DFT results

SiP in C2/m by diffusion Monte Carlo on cohesion (with LDA's fixed nodes) -> diffusion Monte Carlo cohesive energy 4.17 eV per atom
Zr3SiO8 in No. 121 by diffusion Monte Carlo on cohesion (with LDA's fixed nodes) -> diffusion Monte Carlo cohesive energy 7.32 eV per atom
NaH5P2O6 in No. 9 by diffusion Monte Carlo on cohesion (with LDA's fixed nodes) -> diffusion Monte Carlo cohesive energy 4.16 eV per atom
magnesite (magnesium carbonate) in No. 167 by diffusion Monte Carlo on cohesion (with LDA's fixed nodes) -> diffusion Monte Carlo cohesive energy 5.73 eV per atom [measured: cohesive energy 2707.7 kJ/mol, or 5.6127 eV per atom (enthalpy of atomisation at 298 K)]
AlSiCN in No. 25 by diffusion Monte Carlo on cohesion (with LDA's fixed nodes) -> diffusion Monte Carlo cohesive energy 5.95 eV per atom
SbAsTeSe2 in No. 160 by diffusion Monte Carlo on cohesion (with LDA's fixed nodes) -> diffusion Monte Carlo cohesive energy 2.659 eV per atom
MgO in Fm-3m by diffusion Monte Carlo on cohesion (with LDA's fixed nodes) -> diffusion Monte Carlo cohesive energy 5.10 eV per atom [measured: cohesive energy 1000 kJ/mol (enthalpy of atomization)]
Rb2Te2 in No. 55 by diffusion Monte Carlo on cohesion (with LDA's fixed nodes) -> diffusion Monte Carlo cohesive energy 2.67 eV per atom
SrBe2N2 in No. 140 by diffusion Monte Carlo on cohesion (with LDA's fixed nodes) -> diffusion Monte Carlo cohesive energy 4.82 eV per atom
(C4H6O4)(CH4ON2) in No. 15 by diffusion Monte Carlo on cohesion (with LDA's fixed nodes) -> diffusion Monte Carlo cohesive energy 4.56 eV per atom
Sr(SH)I in P21/m by diffusion Monte Carlo on cohesion (with LDA's fixed nodes) -> diffusion Monte Carlo cohesive energy 3.47 eV per atom
cubic tripotassium antimonide by diffusion Monte Carlo on cohesion (with LDA's fixed nodes) -> diffusion Monte Carlo cohesive energy 1.85 eV per atom
beta-K2SO4-type caesium selenate by diffusion Monte Carlo on cohesion (with LDA's fixed nodes) -> diffusion Monte Carlo cohesive energy 3.75 eV per atom
NaBa3SbO6 in No. 167 by diffusion Monte Carlo on cohesion (with LDA's fixed nodes) -> diffusion Monte Carlo cohesive energy 4.93 eV per atom
γ-calcium orthosilicate in No. 62 by diffusion Monte Carlo on cohesion (with LDA's fixed nodes) -> diffusion Monte Carlo cohesive energy 6.16 eV per atom
SiTeS in No. 12 by diffusion Monte Carlo on cohesion (with LDA's fixed nodes) -> diffusion Monte Carlo cohesive energy 3.76 eV per atom
yttrium oxytelluride in No. 139 by diffusion Monte Carlo on cohesion (with LDA's fixed nodes) -> diffusion Monte Carlo cohesive energy 6.57 eV per atom
rhombohedral Al4C3 in R-3m by diffusion Monte Carlo on cohesion (with LDA's fixed nodes) -> diffusion Monte Carlo cohesive energy 5.54 eV per atom
cubic ZrO2 in Fm-3m by diffusion Monte Carlo on cohesion (with LDA's fixed nodes) -> diffusion Monte Carlo cohesive energy 7.52 eV per atom [measured: ZrO2 (phase not stated): cohesive energy 7.7 eV per atom (heat of atomization, solid oxide)]
LiAsTeO6 in No. 163 by diffusion Monte Carlo on cohesion (with LDA's fixed nodes) -> diffusion Monte Carlo cohesive energy 3.89 eV per atom
Sr2CaTeO6 in P21/c by diffusion Monte Carlo on cohesion (with LDA's fixed nodes) -> diffusion Monte Carlo cohesive energy 4.92 eV per atom
La3YO6 in No. 148 by diffusion Monte Carlo on cohesion (with LDA's fixed nodes) -> diffusion Monte Carlo cohesive energy 7.23 eV per atom
Sr2Ca2Sb2O in No. 139 by diffusion Monte Carlo on cohesion (with LDA's fixed nodes) -> diffusion Monte Carlo cohesive energy 3.99 eV per atom
anti-PbCl2-type dirubidium sulfide by diffusion Monte Carlo on cohesion (with LDA's fixed nodes) -> diffusion Monte Carlo cohesive energy 2.77 eV per atom [measured: Rb2S (Fm-3m): cohesive energy 192 kcal/mol (298 K)]
RbSc2F7 in No. 65 by diffusion Monte Carlo on cohesion (with LDA's fixed nodes) -> diffusion Monte Carlo cohesive energy 5.555 eV per atom
double perovskite Sr2AlSbO6 by diffusion Monte Carlo on cohesion (with LDA's fixed nodes) -> diffusion Monte Carlo cohesive energy 5.471 eV per atom
calcium thiocyanate in No. 15 by diffusion Monte Carlo on cohesion (with LDA's fixed nodes) -> diffusion Monte Carlo cohesive energy 5.16 eV per atom
β-tellurium(VI) oxide by diffusion Monte Carlo on cohesion (with LDA's fixed nodes) -> diffusion Monte Carlo cohesive energy 3.25 eV per atom
hexagonal magnesium boronitride by diffusion Monte Carlo on cohesion (with LDA's fixed nodes) -> diffusion Monte Carlo cohesive energy 4.63 eV per atom
diarsenic pentaselenide in No. 43 by diffusion Monte Carlo on cohesion (with LDA's fixed nodes) -> diffusion Monte Carlo cohesive energy 2.64 eV per atom
Be2SiC2 in P-4m2 by diffusion Monte Carlo on cohesion (with LDA's fixed nodes) -> diffusion Monte Carlo cohesive energy 5.36 eV per atom
aluminium thiophosphate in No. 16 by diffusion Monte Carlo on cohesion (with LDA's fixed nodes) -> diffusion Monte Carlo cohesive energy 3.793 eV per atom